Calculated properties

formula, symmetry, system, theory, remark, result
α-Al2O3, R-3c, "Co on Al's site, charge -2, spin 1, about C3 symmetry, nucleus: O with 3 Al at 1.78 to 1.90 Å and 1 Co at 2.18 Å, 2.18 Å from the atom with the most spin, mean of 3 alike", HSE06, -, isotropic ¹⁷O hyperfine constant A_iso -18.2 MHz; ¹⁷O anisotropic HFCC A_aniso (A∥ = A_iso + 2A_aniso) -2.90 MHz; e²qQ/h for ¹⁷O 2.64 MHz; asymmetry parameter η 0.60; site spin magnetisation (Voronoi-cell integration) 0.024 electrons; site-projected net spin of s character (PAW sphere) 0.004 electrons
HfO2, Pca21, "Si on Hf's site next to a vacancy of O, charge +1, spin 1/2, on the O site with 4 Hf at a mean 2.18 Å, about C1 symmetry, nucleus: O with 3 Hf at 2.04 to 2.14 Å, 5.08 Å from the atom with the most spin", r²SCAN on HSE06 geometries, the electron may be partly the host's own; in a test radical the isotropic part was over 25% off the all-electron value, isotropic ¹⁷O hyperfine constant A_iso -10.4 MHz; ¹⁷O anisotropic HFCC A_aniso (A∥ = A_iso + 2A_aniso) -1.88 MHz
m-ZrO2, -, "(N_O + Al_Zr) complex, charge +1, spin 1/2, on the O site with 3 Zr at a mean 2.09 Å, about C1 symmetry, nucleus: O with 1 N at 1.39 Å and 3 Zr at 2.16 to 2.37 Å, 1.39 Å from the atom with the most spin", PBEsol on HSE06 geometries, this charge is never the stable one, isotropic ¹⁷O hyperfine constant A_iso -5.07 MHz; ¹⁷O anisotropic HFCC A_aniso (A∥ = A_iso + 2A_aniso) -25.6 MHz; e²qQ/h for ¹⁷O -9.90 MHz; site spin magnetisation (Voronoi-cell integration) 0.147 electrons